At the hybrid DFT (HSE06) level, oxygen at an interstitial site (O_i) in 4H-SiC (4H polytype, charge -1, spin 1/2, about Cs symmetry, nucleus: C with 4 Si at 1.88 to 1.89 Å, 4.47 Å from the atom with the most spin, mean of 2 alike) (remark: this charge is never the stable one; probably depends on the cell's size) shows a smallest-magnitude principal value of the ¹³C hyperfine tensor of 23.9 MHz, a middle principal component of the carbon-13 HFC tensor (ordered by magnitude) of 23.9 MHz, a largest-magnitude principal value of the ¹³C hyperfine tensor of 27.1 MHz and a core spin-polarisation contribution to the ¹³C Fermi contact term of -0.44 MHz.